Computed values

When a surface O atom (bonded to 2 Hf, and to B of the adsorbate; 1.8 Å below the adsorbate-free surface's top heavy atom) beside intact adsorbed BF3 on amorphous HfO2 with 6.7 OH per nm² (coverage 0.84 per nm²) is calculated with r²SCAN+rVV10 (remark: one small patch, and a learned potential made the glass; a bond of the surface opens), the shortest bond length O-Hf is 2.14 Å, the longest bond length O-Hf is 2.15 Å and the bond length O-B (to the adsorbate) is 1.43 Å.
We ran scalar-relativistic Hartree-Fock on a two-atom system of uncharged Al and In in free space (lowest-lying state found, measured from the free-atom dissociation limit) (remark: not checked against measurements) and found that its interaction energy (1.1 Å apart) is 70.36 eV, its interaction energy (1.2 Å apart) is 46.72 eV, its interaction energy (1.3 Å apart) is 31.87 eV, its interaction energy (1.4 Å apart) is 22.16 eV, its interaction energy (1.5 Å apart) is 15.55 eV and its interaction energy (1.6 Å apart) is 10.90 eV.